Computed values

* α-cristobalite SiO2(101) with 4.9 single silanols per nm², band of the bend of CH bonded to two C and Ir (mixed with the rock of CH2 bonded to two C; the 8th highest in wavenumber of 8 such; one mode per cell) at the reacting site after the step O-H* + Ir(EtCp)(cod) → O-Ir(cod)* + EtCpH (cod = 1,5-cyclooctadiene), 1.6 nm² cell: DFT-PBEsol (remark: not checked against measurements; another conformer than in r2SCAN+rVV10; the product may have lower forms; rough, from few k-points) infrared intensity (per cell, summed over both in-plane directions) 0.4 km/mol
* adsorbed SiH2Cl2 on the Si-terminated (10-12) surface of TaSi2 at a preadsorbed Si coverage of 11.8 atoms nm⁻², 1.53 nm² surface supercell: rev-vdW-DF2 (remark: this method missed its lab check on clean surfaces; an adsorbed state may be short-lived; it binds differently on the clean surface) change in adsorption energy from the clean surface (positive if weaker) 0.40 eV
* a single Cu adatom on two layers of pseudomorphic Ag on Ru(0001): DFT-PBEsol (remark: not checked against measurements; a lower site may have been missed; the adatom is metastable, as it's lower once it enters or rearranges the surface; it may sink or react before it hops; the added element's arrangement is assumed) barrier for exchange with a surface atom 0.805 eV
* diamond cubic Si [Fd-3m], Au on Si's site next to Sn on Si's site, net spin 2 μB at charge +1 and 1 μB at charge 0: DD-r2SCAN + one-dimensional multiphonon theory with HSE06 coupling (remark: the spin is unsure; the carrier changes its orbital on the way; from an extrapolated curve; such values missed their lab check badly, and real capture can be far faster) direct multiphonon capture cross-section at 300 K (hole capture at charge 0) 4.1e-15 cm²
* Ga vacancy near the Al2O3/Ga-terminated GaAs(001) interface, distance into GaAs from interface 1 of 0.1 Å, interface 1 being the upper (001) face of GaAs with cation termination, against Al2O3, neighbours 2 As + 3 O: TASK (remark: one site in one model; shallow levels aren't counted; includes a wider rearrangement of the stack) stable charge with the Fermi level at the VBM of GaAs 0.00 e, stable charge with the Fermi level at the CBM of GaAs -3 e
* Co diffusion along the Σ19 (331)[1-10] symmetric tilt grain boundary in fcc Cu: DFT (r2SCAN) (remark: this method missed its lab check) activation energy including any defect formation (along [1-10]) 1.21 eV, activation energy including any defect formation (along [11-6]) 1.31 eV, activation energy in the easiest direction minus the bulk's -0.78 eV, activation energy in the easiest direction minus the bulk's, plus the segregation energy -0.79 eV
* isolated Au adatom on single-layer WS2: transition-state theory on PBEsol (remark: the same calculation in r2SCAN+rVV10 missed its lab check on barriers; the prefactor is assumed, and may be tenfold off; only a scale, as the barrier is under 3 kT) rate per path of hopping in the easiest direction (25 °C) 4.6e+12 s⁻¹, rate per path of hopping in the easiest direction (100 °C) 6.1e+12 s⁻¹, rate per path of hopping in the easiest direction (250 °C) 9.1e+12 s⁻¹, rate per path of hopping in the easiest direction (400 °C) 1.2e+13 s⁻¹
* amorphous Zn2SiO4, reaction Zn-O + H2 → Zn-H + H-O of one molecule with one Zn-O bond, at one 2.07 Å bond picked as typical, with the attacked Zn bonded to 5 O, and the leaving O to 1 Si and 3 Zn at angles of 96°, 117° and 121° to the bond, at the transition state: r2SCAN+rVV10 (remark: a learned potential made the glass; reducing the cations instead may be far more favourable; a higher saddle may lie on the way) Bader charge of the attacked Zn 1.15 e, Bader charge of the leaving O -1.44 e, Bader charge of the molecule's attacking H -0.41 e, Bader charge of the transferred H 0.59 e
* reaction SiH4(a) + Br(a) → SiH3(a) + HBr(a) on Sc/Si-terminated (010) ScSi (axis setting c < a < b): RPBE//rev-vdW-DF2 activation barrier from the separately adsorbed reactants 2.63 eV
* m-HfO2, complex of C on the O site and a vacant O site, on O bonded to 4 Hf at 2.20 Å on average and O bonded to 3 Hf at 2.08 Å on average, magnetization 0 μB per cell at charge 0 and 1 μB per cell at charge -1: DD-r2SCAN transition level above valence band (0/-1) 4.98 eV, transition level below conduction band (0/-1) 1.60 eV
* EtOH adsorbed on bare monoclinic ZrO2(001), coverage 0.93 per nm², reacted: split into C2H5O (on Zr) and H (on O), 1 O-H bond opened: ωB97M-V//r2SCAN+rVV10 (remark: the surface is metastable, as it has a lower form; other products may be lower) reactive adsorption energy from the gas (negative if exothermic) -2.82 eV
* a-Al2O3 with OH coverage of 7.2 nm⁻², C atom (in C16H41N4Ta; bonded to 2 H, N and C; one of 6 alike) of reacted Ta(NtBu)(NEt2)3 (turned into C16H41N4Ta (with H2 from the slab, on O)), surface coverage 0.45 nm⁻²: HSE06 ΔSCF on r2SCAN+rVV10 geometries (remark: not checked against measurements; one small patch, and a learned potential made the glass; the surface is metastable, as it has a lower form; other products may be lower) core-level C 1s binding-energy shift (relative to C bonded to 2 H, N and C in gaseous Ta(NtBu)(NEt2)3, a mean over 6 such atoms) 0.02 eV
* Si vacancy on the Si termination of C49-phase TiSi2(021), surface reconstructed within the as-cleaved cell, lowest-energy structure found: DFT-PBEsol (remark: the same calculation in r2SCAN missed its lab check on pure metals' adatoms; its lowest form is 2 × Si vacancy plus Si adatom; a lower path may exist; may depend on the cell's size; uses lower magnetic states in which it wasn't relaxed) migration barrier (across [100]) 1.32 eV, activation energy of diffusion, formation plus migration (across [100], stoichiometric crystal at 300 °C) 1.50 eV, migration barrier counted from the lowest metastable state on its path (across [100]) 1.18 eV
* amorphous ternary oxide containing gallium and zinc in a mole ratio of 5 to 1, Ga atom (bonded to 4 O; 2.93 Å from the defect) at an O vacancy holding two H (charge +2; as one H on metal and a hydroxyl; the missing O was bonded to 3 Ga; nearest metals Ga at 1.9 Å, Ga at 2.0 Å, Ga at 2.1 Å, Zn at 3.0 Å and Ga at 3.1 Å): DFT (r2SCAN) (remark: not checked against measurements; a learned potential made the glass; without the cell's charged background, about 0.2 eV higher per unit of positive charge; with the core hole its sign may differ) initial-state Ga 1s binding-energy shift (relative to its element's mean in the defect-free film) 0.04 eV, initial-state Ga 1s binding-energy shift (relative to the same atom without the defect) -0.01 eV
* O_i near the SiO2/Si0.5Ge0.5(001) interface, Si0.5Ge0.5 strained to Si, 0.9 Å inside the Si0.5Ge0.5 from interface no. 2, bonded to 2 Si for the 0 charge state, to 2 Si for the -2 charge state: TASK (remark: one site in one model; shallow levels aren't counted; the defect moves or rebonds away from this site) stable charge across the gap of Si0.5Ge0.5 0.00 e
* germanium vacancy (V_Ge) in the vicinity of the Ge(001)-HfO2 interface, 4-fold Ge-coordinated site in Ge, 3.2 Å away from interface 1, where the upper Ge(001) face meets HfO2: TASK (remark: one site in one model; shallow levels aren't counted; includes a wider rearrangement of the stack) stable charge with the Fermi level at the VBM of Ge 2 e, stable charge with the Fermi level at the CBM of Ge -1 e
* Ge at the Ru(0001)/TiN(111) coincidence interface with Ti-terminated TiN, area per solute 1.01 nm², supercell with 16:13 surface cells, rotation angle 13.9°, in-plane strains in TiN of 0.3% and 0.3%: DFT (r2SCAN) (remark: not checked against measurements; an idealized interface, with no sites tried inside the TiN) segregation energy from a substitutional site in bulk Ru (negative if bound) (most stable site) -0.69 eV
* clean wurtzite ZnO(10-10), ordered monolayer of the carboxylic acid C13H10O2 (R-COOH → RCOO* + H*, R = biphenyl-4-yl, H* on a surface anion): rev-vdW-DF2 (remark: this kind of calculation missed its lab check) packing density with the lowest energy per molecule (out of 2.39, 2.98 and 3.98) 2.98 molecules/nm²
* MgSiO3 with an amorphous structure, reaction Si-O + H2 → Si-H + H-O of one molecule with one Si-O bond, at one typical 1.68 Å bond of the attacked SiO4 unit, leaving O shared by 2 Si and 1 Mg, its other bonds at 90° and 154° to this one: transition-state theory on r2SCAN+rVV10 (remark: not checked against measurements; a learned potential made the glass; the search is unsure in glasses with a metal; no tunnelling or back reaction) log10 of the rate constant in s⁻¹ (once the molecule is beside the bond, 400 °C) -7.4, log10 of the rate per bond in s⁻¹ (in equilibrium with the gas at 1 bar, 400 °C) -12.6, log10 of the rate constant in s⁻¹ (once the molecule is beside the bond, 900 °C) 0.6, log10 of the rate per bond in s⁻¹ (in equilibrium with the gas at 1 bar, 900 °C) -4.4
* glassy In2O3, O atom (bonded to 3 In; 3.48 Å from the defect) at an O vacancy (charge +2; the missing O was bonded to 3 In; nearest metals In at 2.0 Å, In at 2.1 Å, In at 2.2 Å, In at 3.4 Å and In at 3.6 Å): DFT (r2SCAN) (remark: such values missed their lab check; a learned potential made the glass) quadrupole coupling C_Q of ¹⁷O 5.54 MHz, field-gradient asymmetry η 0.29
* W on Hf's site near the interface of amorphous HfO2 on monolayer WSe2, 1.8 Å into the amorphous HfO2 from interface 1, at a site bonded to 5 O: HSE06+D3(BJ) (remark: one site in one model) net spin moment (charge state +2) 0.00 μB, length of the W atom's shortest bond, to O (charge state +2) 1.821 Å, intrinsic atomic orbital (IAO) charge of the W atom (charge state +2) 1.99 e
* β-Si3N4(0001) (clean, reconstructed surface), one impact of a neutral 75 eV Ar atom, perpendicular impact aimed 0.1 Å from the highest Si atom, trajectory 0.10 Å from an Si lying 0.6 Å below the top and 1.66 Å from an N at the top, slab temperature 0 K, depth increasing into the slab from zero at the host's highest atom, negative above it: r2SCAN molecular dynamics (remark: one trajectory, not a mean) distance from the projectile to its nearest atom (at 0.7 fs) 3.58 Å, distance from the projectile to its nearest atom (at 4.1 fs) 3.02 Å, distance from the projectile to its nearest atom (at 7.5 fs) 2.48 Å, distance from the projectile to its nearest atom (at 11 fs) 1.84 Å, distance from the projectile to its nearest atom (at 14.7 fs) 1.28 Å, distance from the projectile to its nearest atom (at 15.7 fs) 1.23 Å
* Mo2C [Pbcn], Ga migration by the vacancy mechanism, on Mo's site, paired with a vacancy of Mo, axes a < c < b: DFT (r2SCAN) (remark: not checked against measurements) solute-vacancy binding energy (positive if they attract) 0.56 eV
* wurtzite BeO [P63mc], vacancy of Be, net spin 1 μB at charge -1 and 0 μB at charge -2: DFT (r2SCAN) mass-weighted displacement ΔQ between the charge states (-1/-2) 0.51 amu^½ Å, largest displacement of an atom between the charge states (-1/-2) 0.04 Å